DFT results

Q: What does DFT (LDA) give for antipolar orthorhombic (Pbca) ZrO$_{2}$ doped with 12.5 cat.% Al, charge-compensated by oxygen vacancies on 3.12% of the O sites (clamped to the polar phase's (001) plane at -2% biaxial strain, in its own lowest orientation, one quasi-random Zr28Al4O62 cell) (remark: not checked against measurements; the polar phase is strongly distorted)?
A: The energy relative to the polar o-phase (Pca2_1) film is 2.9 meV per formula unit.

Q: What does TASK give for a Ga vacancy near the interface of pseudomorphic Al0.5Ga0.5N on GaN(0001) (4.1 Å into the Al0.5Ga0.5N from interface 1, the Ga face, (0001), of GaN against Al0.5Ga0.5N, at a site bonded to 4 N) (remark: one site in one model; a broken-symmetry spin state; the same calculation in HSE06 missed its lab check)?
A: The effective correlation energy U_eff at charge state 0 is 0.84 eV.

Q: What does RPBE//rev-vdW-DF2 give for ZrCpCl adsorbed on Al-terminated D023-ZrAl3(110) (remark: the same calculation in rev-vdW-DF2 missed its lab check)?
A: The formation energy ΔE$_{f}$ with respect to solid zirconium and gaseous CH$_{4}$, HCl and H$_{2}$ is 3.14 eV.

Q: What does RPBE//r²SCAN+rVV10 give for the etch step (*Ge)(*GeH)2GeF + HF(g) + NH3(g) → (*GeH)2GeF2 + *GeH + NH3(g) (HF breaking the Ge-Ge back bond, with NH3 as the proton's relay) on Ge(110), with one H on each top Ge atom (1.36 nm² cell) (remark: r2SCAN+rVV10 missed its lab check on barriers; a higher saddle may lie on the way; a lower path may exist; the saddle covers only a later part of the step)?
A: The E$_{act}$ (adsorbed reactants → TS) is 1.95 eV and the ΔE‡ measured from the separated reactants is 1.35 eV.

Q: What does DFT-PBEsol give for the band of the Si-H stretch of SiH bonded to two Cl and Si (one mode per cell) at the reacting site after the step SiHCl3(g) → SiHCl2* + Cl* (at two neighbouring top atoms (bare Si and bare Si)) on otherwise H-saturated Si(111) surface (1.2 nm² cell) (remark: not checked against measurements; the product may have lower forms; rough, from few k-points)?
A: The in-plane IR intensity per cell (x + y) is 92 km/mol.

Q: What does rev-vdW-DF2 give for CH$_{3}$CH$_{2}$OH(ads) → CH$_{3}$CHOH(ads) + H(ads) on MeCp-covered Rh(111) (1.9 MeCp/nm²) (1.57 nm² cell) (remark: this method missed its lab check on clean surfaces' barriers; any barrier to entering the layer is left out)?
A: The apparent activation energy relative to the gas-phase reactant is 0.03 eV.

Task: estimate the PBEsol on r²SCAN geometries result for an Bi atom occupying an Zr site in amorphous Ni$_{50}$Zr$_{50}$ (mean over sites) (remark: not checked against measurements; a learned potential made the glass; only 2 sites gave a value).
Answer: formation energy of the substitutional atom, bulk Bi and Zr references 0.19 eV

Q: What does hybrid DFT (HSE06) give for an As dopant on a Mg site (As$_\text{Mg}$) in cubic ordered Mg$_{0.75}$Cd$_{0.25}$Te [P$\bar{4}$3m, cubic] (an ordered alloy) (remark: spin-orbit coupling matters here, and is left out; a charge may not be stable; the host's gap may be too narrow)?
A: The E(-/2-) - E$_{VBM}$ is 2.73 eV and the E$_{CBM}$ - E(-/2-) is 0.02 eV.